formula, space group, case, theory, result, measured
Ta2WMn(110) slab, #225, 11.1 Å thick film, hybrid DFT (HSE06), net magnetization 0.4 μ_B/atom, -
monoclinic trilithium hexafluorovanadate, -, "neutral Va_F (site 1 of 9), 60-atom host supercell", r²SCAN+rVV10, M_tot per cell 13 Bohr magnetons; largest atomic spin magnetic moment 2.039 Bohr magnetons, -
Ca2IrAgC, P4/mmm, "Pt substituting for Ag, 1 in 6", DFT-PBEsol, ΔE_sub -0.4 eV, -
Y3Si, #62, "neutral v_Si, 32-site supercell, μ_Y at the Y-rich limit", PET-OMAD-S (machine-learned potential), formation energy E_f 0.7 eV, -
zirconium(IV) selenide, #187, -, HSE06+D3, lattice constant a 3.725 Å; cell length c 26.19 Å; crystallographic density Dx 5.259 g cm⁻³; average nearest-neighbour interatomic distance 2.693 Å; mean spacing of neighbouring layers 6.547 Å, ZrSe2 (P-3m1): density 5.47 g/cm³
La4Ge2As, I-42d, "Sb substituting for As, 1 in 4", SevenNet-l3i5 (machine-learned potential), ΔE_sub 0.6 eV, -
BaCu2Si, #166, "Li_Cu, substituted fraction x = 1/16", MACE-MPA-0 (machine-learned potential), ΔE_sub 0.1 eV, -
In2Ga6Se7S, #8, -, HSE06+D3, calculated Eg^dir 1.759 eV, -